DFT results

GaP (space group P3m1), Te-for-P substitution, 1 in every 18 substituted / LDA / calculated widest DOS gap near the Fermi level E<sub>F</sub>: 0.963 eV / calculated HOMO-LUMO gap: 0.000 eV; vs experimental value: GaP (phase not stated): band gap = 2.26 eV (indirect, p-type)